Calculated properties

Within r²SCAN, the F-O pair (F on Cu's site and interstitial O) in Cu [Fm-3m] (108-site supercell, 3.26 Å apart, sharing 1 host neighbour, O beside 6 Cu) (remark: not checked against measurements; the interaction reaches far, so further shells and periodic images may matter) is found to have a binding energy (positive for attraction) of 0.081 eV. one Ta atom on suspended single-layer 1H-WS2 with two adjacent S2 double vacancies, each an empty column was studied in HSE06+rVV10 on r²SCAN+rVV10 geometries (remark: the same calculation in r2SCAN+rVV10 missed its lab check), where its Eb at the lowest-energy site, relative to the free atom (positive = bound) equals 7.09 eV, its ΔETS for atom permeation, referenced to the gas-phase atom equals -4.44 eV, its most favourable site energy, adatom on the perfect sheet taken as zero equals -4.93 eV and its energy at the through-sheet saddle point with respect to an adatom on the defect-free sheet equals -2.28 eV. one W atom on free-standing monolayer 1H-WSe2 with a vacancy of one W and three of its Se neighbours (cut from the upper face) was studied in HSE06+rVV10 on r²SCAN+rVV10 geometries (remark: the same calculation in r2SCAN+rVV10 missed its lab check), where its Eb at the lowest-energy site, relative to the free atom (positive = bound) equals 8.80 eV, its ΔETS for atom permeation, referenced to the gas-phase atom equals -7.35 eV, its most favourable site energy, adatom on the perfect sheet taken as zero equals -7.63 eV and its energy at the through-sheet saddle point with respect to an adatom on the defect-free sheet equals -6.18 eV. The complex of two manganese atoms replacing two aluminum atoms in Al [Fm-3m] (periodic simulation cell of 108 sites) was studied in r²SCAN (remark: this method missed its lab check on indium's pairs in Cu and Ag; may not be converged with the k-mesh), where its E_bind for the most energetically favourable geometry found (positive if bound) equals 0.051 eV. Within RPBE on r²SCAN+rVV10 geometries, lone In atom on a substrate-free pristine 1T-HfS2 single layer (remark: the same calculation in r2SCAN+rVV10 missed its lab check) is found to have an Eb at the lowest-energy site, relative to the free atom (positive = bound) of 1.76 eV. one strontium atom on an unsupported hexagonal BN monolayer with a 21.8° tilt boundary of five- and seven-membered rings, with B-B bonds was studied in RPBE on r²SCAN+rVV10 geometries (remark: the same calculation in r2SCAN+rVV10 missed its lab check), where its Eb at the lowest-energy site, relative to the free atom (positive = bound) equals -0.21 eV, its ΔETS for atom permeation, referenced to the gas-phase atom equals 6.40 eV, its most favourable site energy, adatom on the perfect sheet taken as zero equals 0.08 eV and its energy at the through-sheet saddle point with respect to an adatom on the defect-free sheet equals 6.27 eV. one scandium atom on an unsupported 1H-WS2 monolayer with a pair of sulfur vacancies stacked directly above one another in the two faces was studied in HSE06+rVV10 on r²SCAN+rVV10 geometries (remark: the same calculation in r2SCAN+rVV10 missed its lab check), where its Eb at the lowest-energy site, relative to the free atom (positive = bound) equals 4.34 eV, its ΔETS for atom permeation, referenced to the gas-phase atom equals 0.56 eV, its most favourable site energy, adatom on the perfect sheet taken as zero equals -2.91 eV and its energy at the through-sheet saddle point with respect to an adatom on the defect-free sheet equals 1.99 eV. Within r²SCAN+rVV10, one Mn atom on free-standing monolayer h-BN with a single B vacancy (remark: this method missed its lab check) is found to have an Eb at the lowest-energy site, relative to the free atom (positive = bound) of 8.11 eV, a ΔETS for atom permeation, referenced to the gas-phase atom of -7.45 eV, a ΔE at the most stable site vs. bulk Mn of -4.65 eV, a saddle-point energy for Mn permeation through the sheet, relative to bulk Mn of -3.99 eV, a most favourable site energy, adatom on the perfect sheet taken as zero of -7.94 eV and an energy at the through-sheet saddle point with respect to an adatom on the defect-free sheet of -7.28 eV. Within HSE06+rVV10 on r²SCAN+rVV10 geometries, one K atom on free-standing graphene with a single C vacancy whose 3 rim atoms are replaced by N (remark: the same calculation in r2SCAN+rVV10 missed its lab check) is found to have an Eb at the lowest-energy site, relative to the free atom (positive = bound) of 3.47 eV, a ΔETS for atom permeation, referenced to the gas-phase atom of 5.14 eV, a most favourable site energy, adatom on the perfect sheet taken as zero of -2.14 eV and an energy at the through-sheet saddle point with respect to an adatom on the defect-free sheet of 6.47 eV. Within RPBE on r²SCAN+rVV10 geometries, W single atom on freestanding graphene with a V6 hole (one C6 ring removed) edged by 6 substitutional O atoms (remark: the same calculation in r2SCAN+rVV10 missed its lab check) is found to have an Eb at the lowest-energy site, relative to the free atom (positive = bound) of 0.50 eV, a ΔETS for atom permeation, referenced to the gas-phase atom of 0.83 eV, a most favourable site energy, adatom on the perfect sheet taken as zero of -0.45 eV and an energy at the through-sheet saddle point with respect to an adatom on the defect-free sheet of 0.88 eV. Mo adatom on freestanding perfect graphene, biaxially stretched by 4% was studied in rev-vdW-DF2 on r²SCAN+rVV10 geometries (remark: the same calculation in r2SCAN+rVV10 missed its lab check), where its Eb at the lowest-energy site, relative to the free atom (positive = bound) equals 0.55 eV and its ΔETS for atom permeation, referenced to the gas-phase atom equals 3.70 eV. Bi adatom on free-standing 1T-phase PtSe2 monolayer with a single Pt monovacancy was studied in r²SCAN+rVV10 (remark: this method missed its lab check; a much deeper state that heals the lattice may be missing), where its Eb at the lowest-energy site, relative to the free atom (positive = bound) equals 3.41 eV, its ΔE at the most stable site vs. bulk Bi equals -0.86 eV and its most favourable site energy, adatom on the perfect sheet taken as zero equals -2.63 eV. one W atom on free-standing monolayer 1H-MoTe2 with one Te vacancy in the upper face was studied in r²SCAN+rVV10 (remark: this method missed its lab check), where its Eb at the lowest-energy site, relative to the free atom (positive = bound) equals 6.12 eV, its ΔETS for atom permeation, referenced to the gas-phase atom equals -1.60 eV, its ΔE at the most stable site vs. bulk W equals 2.24 eV, its saddle-point energy for W permeation through the sheet, relative to bulk W equals 6.76 eV, its most favourable site energy, adatom on the perfect sheet taken as zero equals -4.47 eV and its energy at the through-sheet saddle point with respect to an adatom on the defect-free sheet equals 0.05 eV. lone Fe atom on a substrate-free pristine 1T-PtSe2 single layer was studied in r²SCAN+rVV10 (remark: this method missed its lab check), where its Eb at the lowest-energy site, relative to the free atom (positive = bound) equals 3.12 eV and its ΔE at the most stable site vs. bulk Fe equals 1.76 eV. Within RPBE on r²SCAN+rVV10 geometries, isolated K atom on free-standing monolayer 1H-MoS2 with one ring bounded by three vacant S columns (remark: the same calculation in r2SCAN+rVV10 missed its lab check) is found to have an Eb at the lowest-energy site, relative to the free atom (positive = bound) of 2.89 eV, a ΔETS for atom permeation, referenced to the gas-phase atom of 3.01 eV, a most favourable site energy, adatom on the perfect sheet taken as zero of -1.67 eV and an energy at the through-sheet saddle point with respect to an adatom on the defect-free sheet of 4.23 eV. the system of one F atom and a single unsupported 1H-WS2 sheet without defects was studied in r²SCAN+rVV10 (remark: barely checked against measurements), where its Eb (most stable site, vs. free atom, positive when bound) equals 1.31 eV and its energy relative to ½ F2 (at its deepest site) equals -0.47 eV.